KEuO2 (R-3m, #166); GGA-PBEsol; volume: 16.5 Å³ per atom
La4Se3S3 (Pm, #6), superlattice, 1/1 stacking; QSGW; computed band gap: 1.97 eV
HfWSi (Pnma, #62); AM05; computed band gap: 0.00 eV
Fe2Co2Al3Si (P4mm, #99), superlattice, 2/2 stacking; DFT-LDA (remark: doubtful: it includes the strain energy of another functional's geometry); formation energy: -0.60 eV per atom
A15 Nb3Pt; r²SCAN; formation energy: -0.46 eV per atom
LiRuNiGa (F-43m, #216); HSE; computed band gap: 0.00 eV
CuInSeS (Pmm2, #25), superlattice, 1/1 stacking; GGA-PBEsol; shear modulus (Hill average): 24.23 GPa; Young's modulus (Hill average): 65.13 GPa; highest zone-centre vibration of the computed cell: 281.3 cm⁻¹; Poisson's ratio (Hill average): 0.344; longitudinal speed of sound in a polycrystal: 4.356 km/s; transverse speed of sound in a polycrystal: 2.123 km/s
SrAg2Pd (Cmcm, #63); r²SCAN; density: 7.691 g/cm³; mean distance to the nearest neighbour: 2.827 Å; lattice constant a: 4.549 Å; lattice constant b: 10.33 Å; lattice constant c: 7.529 Å; mean distance from Sr to its 13 nearest neighbours: 3.313 Å
C15 TiCo2 (Fd-3m, #227); DFT-LDA; formation energy: -0.40 eV per atom
Rb2K2AgAuP2 (C2, #5), superlattice, 1/1 stacking; HSE (remark: doubtful: two programs disagree under PBEsol); hole mass (harmonic mean over directions): 1.841 m_e
V4MnCrAl2 (Pmmm, #47), superlattice, 2/2 stacking; GGA-PBEsol; density of states within about 0.4 eV of the Fermi level: 1.055 states/eV per atom
HfZrI4Cl2 (C2), 1 + 1 superlattice; r²SCAN+D3(BJ) (remark: doubtful: the cell's symmetry or starting geometry may have kept it from a lower structure); density of states within about 0.4 eV of the Fermi level: 0.431 states/eV per atom
CoNi3Al2 (Cm, #8); GGA-PBEsol; lattice constant a: 10.54 Å; lattice constant b: 2.623 Å; lattice constant c: 5.002 Å; density: 7.075 g/cm³; mean distance to the nearest neighbour: 2.435 Å; β of the conventional cell: 101.4 °
Mn4Co2SnSi (P-4m2, #115), superlattice, 1/1 stacking; r²SCAN (remark: doubtful: it includes the strain energy of another functional's geometry); formation energy: 0.02 eV per atom
Mg3ZnSe4 (P-43m, #215); PET-MAD-S 1.6 (machine-learned potential); formation energy: -1.31 eV per atom
DyCuOTe (P4/nmm, #129); GGA-PBEsol; magnetic moment: 1.22 μB per atom
ScCoB2 (Amm2); HSE (remark: doubtful: it relaxed to a cell whose proportions differ from the given one's by over 8%); transverse speed of sound in a polycrystal: 4.068 km/s; elastic Debye temperature: 596.8 K
Os8AlGa (P4/n), 2 + 2 superlattice; optB86b-vdW (remark: doubtful: it includes the strain energy of another functional's geometry); formation energy: 0.15 eV per atom
Pt2Pd2Fe3Co3 (Pmm2), 1 + 1 superlattice; GGA-PBEsol; volume: 12.7 Å³ per atom
ZrNi2SiGe (I4mm, #107), superlattice, 1/1 stacking; HSE; computed band gap: 0.00 eV
GeSb2Se4, free-standing 2D crystal, untwisted bilayer, Se over a subsurface Se site of the other layer; r²SCAN+rVV10; lattice constant a: 3.976 Å; mean distance to the nearest neighbour: 2.765 Å; height between the outermost atoms: 23.74 Å; spacing of the two layers' centres: 13.30 Å
BaSrGa6Al2 (P4mm, #99), superlattice, 1/1 stacking; mBEEF; density of states within about 0.4 eV of the Fermi level: 0.271 states/eV per atom
Ti4WRu3 (P4/mmm, #123); HISS+SOC; computed band gap: 0.00 eV
Sr2Pt4SnGeSi2 (P-4m2, #115), superlattice, 1/1 stacking; WC (remark: doubtful: the cells may differ in a second way, such as a distortion that only some of them made, so their differences needn't come from the stated change); density of states within about 0.4 eV of the Fermi level: 0.459 states/eV per atom
MgYAu2Zn2 (P-3m1, #164); GGA-PBEsol; density of states within about 0.4 eV of the Fermi level: 0.463 states/eV per atom
delafossite AgScO2; HSE; electron effective mass: 0.60 electron masses
Rb2Pb2AsBi (P3m1); HSE; volume: 39.4 Å³ per atom
Zn2VSe4 (I-4, #82); r²SCAN; reflectance at 589 nm: 25.40 %; refractive index at 589 nm: 3.006; extinction coefficient at 589 nm: 0.266; refractive index at 193 nm: 2.114; extinction coefficient at 193 nm: 1.241
MnGaB (C2/m); r²SCAN; density of states within about 0.4 eV of the Fermi level: 0.324 states/eV per atom
MgZnSe2 (Cmmm, #65), superlattice, 1/1 stacking; GGA-PBEsol; electron effective mass: 0.15 electron masses
CrFeGe2 (Fm-3m, #225); MACE-MPA-0 (machine-learned potential); formation energy: 0.16 eV per atom
CrB-type vanadium monoboride; WC (remark: doubtful: it includes the strain energy of another functional's geometry); formation energy: -0.89 eV per atom; vs measured: formation enthalpy -138.49 kJ/mol (298 K)